Relaxed structures from a DFT study of Mn at the Σ7 (0001) twist grain boundary in hcp Ru

They can include metastable forms and reference structures, such as a clean host or a free molecule. Learned potentials proposed many of the starting structures, and made any amorphous part.

A bicrystal and its third vector (MnRu251, net moment 2.5 μB), relaxed in r2SCAN:
252
Lattice="12.3917 0 0.0034 -6.1959 10.7316 -0.0064 0.007 -0.0114 25.8298" pbc="T T T"
Ru 8.256 0.002 1.101
Ru 2.059 3.581 1.09
Ru -0.608 4.104 1.15
Ru 8.256 7.156 1.095
Ru 5.588 0.526 1.16
Ru 2.938 1.004 1.159
Ru 0.359 1.549 1.182
Ru 10.042 2.048 1.159
Ru 7.345 2.486 1.191
Ru 4.664 3.122 1.185
Ru 9.132 4.58 1.158
Ru 6.552 5.125 1.187
Ru 3.844 5.624 1.155
Ru 1.148 6.065 1.185
Ru -1.531 6.7 1.182
Ru 5.587 7.681 1.152
Ru 2.937 8.158 1.154
Ru 0.357 8.703 1.188
Ru -2.35 9.202 1.155
Ru -5.047 9.64 1.18
Ru 4.662 10.276 1.185
Ru -2.969 6.129 3.249
Ru -3.836 8.681 3.249
Ru 4.121 0.002 3.305
Ru 1.479 0.493 3.257
Ru 11.213 1.041 3.253
Ru 8.558 1.528 3.26
Ru 5.872 2.044 3.26
Ru 3.226 2.55 3.251
Ru 0.584 3.078 3.261
Ru 10.32 3.577 3.299
Ru 7.674 4.07 3.257
Ru 5.017 4.618 3.253
Ru 2.359 5.105 3.25
Ru -0.324 5.621 3.252
Ru 6.779 6.655 3.253
Ru 4.122 7.155 3.298
Ru 1.478 7.648 3.254
Ru -1.179 8.196 3.254
Ru 5.871 9.198 3.252
Ru 3.227 9.705 3.254
Ru 0.584 10.233 3.254
Ru 8.253 0.001 5.367
Ru 5.597 0.508 5.384
Ru 2.945 1.024 5.391
Ru 0.295 1.534 5.385
Ru 10.022 2.048 5.387
Ru 7.365 2.549 5.394
Ru 4.709 3.072 5.387
Ru 2.058 3.58 5.361
Ru -0.598 4.086 5.376
Ru 9.142 4.6 5.378
Ru 6.489 5.111 5.388
Ru 3.823 5.625 5.376
Ru 1.168 6.125 5.394
Ru -1.487 6.651 5.384
Ru 8.252 7.155 5.359
Ru 5.596 7.661 5.374
Ru 2.946 8.178 5.377
Ru 0.294 8.689 5.391
Ru -2.372 9.203 5.375
Ru -5.027 9.703 5.384
Ru 4.708 10.227 5.388
Ru 1.471 0.506 7.528
Ru 11.204 1.029 7.521
Ru 8.553 1.532 7.549
Ru 5.885 2.044 7.534
Ru 3.234 2.554 7.534
Ru 0.582 3.07 7.548
Ru 7.665 4.083 7.529
Ru 5.009 4.606 7.528
Ru 2.354 5.107 7.537
Ru -0.31 5.624 7.526
Ru -2.963 6.133 7.535
Ru 6.779 6.648 7.537
Ru 1.47 7.658 7.531
Ru -1.185 8.185 7.526
Ru -3.841 8.686 7.535
Ru 5.884 9.199 7.528
Ru 3.233 9.709 7.541
Ru 0.584 10.225 7.541
Ru 4.121 0.001 7.566
Ru 10.316 3.578 7.552
Ru 4.121 7.155 7.555
Ru 8.255 0.001 9.625
Ru 0.307 1.538 9.646
Ru 2.052 3.572 9.622
Ru 8.253 7.157 9.616
Ru 5.597 0.5 9.67
Ru 2.948 1.03 9.679
Ru 10.021 2.053 9.673
Ru 7.358 2.537 9.668
Ru 4.703 3.084 9.661
Ru -0.599 4.078 9.653
Ru 9.148 4.605 9.66
Ru 6.504 5.111 9.661
Ru 3.817 5.627 9.659
Ru 1.159 6.108 9.67
Ru -1.496 6.666 9.653
Ru 5.595 7.655 9.661
Ru 2.954 8.182 9.665
Ru 0.309 8.689 9.663
Ru -2.378 9.206 9.662
Ru -5.035 9.692 9.654
Ru 4.705 10.241 9.661
Ru 1.523 0.441 11.746
Ru 11.234 1.099 11.745
Ru 5.818 2.026 11.736
Ru 7.724 4.037 11.73
Ru 5.03 4.671 11.729
Ru -0.388 5.625 11.736
Ru 1.512 7.613 11.73
Ru -1.16 8.237 11.728
Ru 5.823 9.185 11.73
Ru 4.131 0.001 11.831
Ru 8.526 1.527 11.773
Ru 3.269 2.565 11.775
Mn 0.625 3.074 11.801
Ru 10.3 3.586 11.823
Ru 2.347 5.111 11.765
Ru -2.954 6.146 11.753
Ru 6.792 6.63 11.757
Ru 4.122 7.143 11.821
Ru -3.871 8.687 11.759
Ru 3.258 9.739 11.76
Ru 0.597 10.207 11.76
Ru 2.103 3.572 14.037
Ru -4.115 7.138 14.005
Ru 2.084 10.71 14.009
Ru 10.889 0.437 14.111
Ru 1.176 1.066 14.091
Ru 3.875 1.509 14.08
Ru 6.582 2.005 14.106
Ru 9.162 2.549 14.07
Ru -0.6 3.026 14.067
Ru 4.697 4.011 14.098
Ru 7.375 4.644 14.1
Ru -2.321 5.087 14.061
Ru 0.396 5.576 14.087
Ru 2.964 6.122 14.075
Ru 5.611 6.607 14.067
Ru -1.5 7.591 14.098
Ru 1.178 8.22 14.103
Ru 3.873 8.668 14.065
Ru 6.583 9.161 14.098
Ru -3.229 9.702 14.068
Ru -0.584 10.182 14.071
Ru 6.808 0.477 16.175
Ru 9.451 1.001 16.176
Ru -0.292 1.507 16.17
Ru 2.389 2.022 16.171
Ru 5.048 2.514 16.178
Ru 7.703 3.06 16.169
Ru -2.04 3.553 16.207
Ru 0.611 4.053 16.163
Ru 3.259 4.579 16.17
Ru 5.903 5.089 16.168
Ru 8.587 5.605 16.166
Ru -1.147 6.091 16.168
Ru 1.506 6.636 16.168
Ru 4.153 7.132 16.211
Ru 6.807 7.63 16.167
Ru -2.94 8.156 16.163
Ru -0.295 8.664 16.169
Ru 2.391 9.182 16.168
Ru 5.046 9.666 16.17
Ru -4.689 10.216 16.165
Ru -2.043 10.708 16.214
Ru 10.935 0.48 18.311
Ru 1.198 1.004 18.303
Ru 3.853 1.507 18.298
Ru 6.52 2.02 18.311
Ru 9.171 2.532 18.294
Ru -0.57 3.046 18.291
Ru 2.085 3.553 18.276
Ru 4.74 4.058 18.305
Ru 7.395 4.582 18.303
Ru -2.341 5.083 18.286
Ru 0.324 5.596 18.298
Ru 2.976 6.107 18.29
Ru 5.625 6.623 18.291
Ru -4.109 7.13 18.271
Ru -1.458 7.634 18.3
Ru 1.199 8.159 18.304
Ru 3.854 8.66 18.292
Ru 6.52 9.174 18.303
Ru -3.22 9.684 18.291
Ru -0.57 10.2 18.292
Ru 2.086 10.708 18.275
Ru -0.281 1.509 20.442
Ru 5.041 2.525 20.45
Ru 7.698 3.048 20.445
Ru 5.915 5.086 20.442
Ru -1.155 6.101 20.442
Ru 1.501 6.625 20.443
Ru -0.281 8.663 20.441
Ru 5.041 9.679 20.442
Ru -4.695 10.203 20.442
Ru 6.808 0.483 20.462
Ru 9.459 0.999 20.46
Ru 2.384 2.023 20.455
Ru -2.044 3.554 20.47
Ru 0.612 4.061 20.453
Ru 3.263 4.576 20.454
Ru 8.582 5.6 20.454
Ru 4.152 7.13 20.47
Ru 6.809 7.637 20.454
Ru -2.933 8.153 20.45
Ru 2.384 9.178 20.455
Ru -2.044 10.707 20.471
Ru 2.086 3.554 22.534
Ru -4.109 7.131 22.53
Ru 2.087 10.708 22.534
Ru 10.927 0.469 22.584
Ru 1.191 1.016 22.577
Ru 3.849 1.503 22.584
Ru 6.533 2.02 22.584
Ru 9.178 2.526 22.581
Ru -0.571 3.054 22.578
Ru 4.732 4.046 22.577
Ru 7.389 4.593 22.578
Ru -2.347 5.079 22.578
Ru 0.338 5.597 22.577
Ru 2.982 6.104 22.577
Ru 5.625 6.63 22.578
Ru -1.465 7.624 22.575
Ru 1.192 8.171 22.578
Ru 3.849 8.657 22.579
Ru 6.533 9.174 22.577
Ru -3.213 9.681 22.577
Ru -0.571 10.208 22.578
Ru -0.344 1.524 24.645
Ru 7.742 3.098 24.649
Ru 5.852 5.101 24.645
Ru -1.135 6.039 24.646
Ru 1.546 6.675 24.646
Ru -0.343 8.678 24.644
Ru 5.062 9.617 24.646
Ru -4.649 10.252 24.645
Ru 6.818 0.503 24.685
Ru 9.469 0.979 24.684
Ru 2.363 2.023 24.674
Ru 5.06 2.461 24.653
Ru -2.046 3.556 24.736
Ru 0.623 4.082 24.677
Ru 3.274 4.557 24.676
Ru 8.56 5.601 24.676
Ru 4.15 7.132 24.737
Ru 6.817 7.656 24.678
Ru -2.923 8.133 24.674
Ru 2.363 9.179 24.677
Ru -2.046 10.708 24.737

A bicrystal and its third vector (MnRu83, net moment 2.8 μB), relaxed in r2SCAN:
84
Lattice="6.1959 -3.5772 0.0107 6.1959 3.5772 0.0024 0.0274 -0.0301 25.8323" pbc="T T T"
Ru 8.255 -0.002 1.104
Ru 6.554 -2.036 1.196
Ru 3.844 -1.536 1.169
Ru 10.859 -0.463 1.199
Ru 5.589 0.518 1.163
Ru 2.937 0.997 1.167
Ru 7.343 2.475 1.195
Ru 5.017 -2.544 3.262
Ru 9.422 -1.035 3.265
Ru 6.779 -0.508 3.274
Ru 4.121 -0.007 3.311
Ru 1.477 0.485 3.265
Ru 8.556 1.521 3.265
Ru 5.871 2.036 3.263
Ru 6.49 -2.05 5.398
Ru 3.824 -1.536 5.397
Ru 10.904 -0.512 5.397
Ru 8.252 -0.005 5.373
Ru 5.598 0.501 5.388
Ru 2.943 1.016 5.396
Ru 7.364 2.54 5.406
Ru 5.006 -2.554 7.529
Ru 9.429 -1.03 7.547
Ru 1.469 0.495 7.538
Ru 5.885 2.038 7.54
Ru 6.777 -0.514 7.562
Ru 4.116 -0.005 7.566
Ru 8.552 1.526 7.553
Ru 8.248 -0.01 9.633
Ru 6.504 -2.049 9.656
Ru 3.826 -1.532 9.677
Ru 10.9 -0.496 9.665
Ru 5.595 0.493 9.665
Ru 2.947 1.026 9.683
Ru 7.355 2.523 9.677
Ru 5.039 -2.497 11.747
Ru 5.809 2.043 11.749
Ru 9.476 -1.013 11.779
Mn 6.827 -0.512 11.814
Ru 4.101 -0.008 11.836
Ru 1.534 0.432 11.752
Ru 8.54 1.532 11.782
Ru 7.411 -2.535 14.103
Ru 3.009 -1.062 14.086
Ru 5.634 -0.579 14.084
Ru 8.336 -0.03 14.052
Ru 10.935 0.414 14.117
Ru 3.912 1.489 14.079
Ru 6.63 1.97 14.096
Ru 5.947 -2.098 16.186
Ru 8.627 -1.584 16.183
Ru 1.544 -0.544 16.177
Ru 4.199 -0.051 16.225
Ru 6.847 0.447 16.178
Ru 9.496 0.971 16.186
Ru 5.09 2.486 16.187
Ru 7.436 -2.602 18.317
Ru 3.015 -1.075 18.302
Ru 5.667 -0.561 18.306
Ru 8.322 -0.053 18.289
Ru 10.977 0.451 18.319
Ru 3.895 1.477 18.302
Ru 6.562 1.988 18.312
Ru 5.956 -2.097 20.457
Ru 8.623 -1.584 20.47
Ru 1.543 -0.558 20.457
Ru 4.193 -0.053 20.486
Ru 6.85 0.455 20.467
Ru 9.5 0.97 20.467
Ru 5.083 2.495 20.458
Ru 8.323 -0.052 22.549
Ru 7.429 -2.591 22.592
Ru 3.023 -1.08 22.592
Ru 5.668 -0.553 22.592
Ru 10.969 0.441 22.592
Ru 3.891 1.474 22.592
Ru 6.575 1.991 22.591
Ru 5.893 -2.08 24.661
Ru 8.601 -1.584 24.69
Ru 1.591 -0.507 24.661
Ru 6.863 0.476 24.695
Ru 9.509 0.95 24.688
Ru 5.103 2.432 24.662
Ru 4.19 -0.053 24.752
